Simulation summary

Crystal & Case & Theory & Remark & Result \\
\hline
vacuum-separated ZrO2 (001) slab containing 6 cation planes and constructed from the non-centrosymmetric orthorhombic structure (space group Pca2_1) & bulk polarization along c, both surfaces with 2 HF adsorbed apiece per 27 Å² cell, surface polarity assigned as cleaved & HSE06 on r2SCAN+rVV10 geometries & not checked against measurements; the film left that phase as it relaxed, and what it became depends on the search; rough, as the bare film leaves this phase & energy change from the bare film (per HF taken up, negative if favorable) -2.119 eV \\
vacuum-separated HfO2 (011) slab containing 8 cation planes and constructed from the non-centrosymmetric orthorhombic structure (space group Pca2_1) & P along c, adsorption of 1 OH⁻ on the P+ surface and 1 H⁺ on the P− surface per 37 Å² & r2SCAN on r2SCAN+rVV10 geometries & not checked against measurements; rough, as the bare film leaves this phase & energy change from the bare film (per pair of charges put on the faces, taking up H2O, negative if favorable) -1.200 eV \\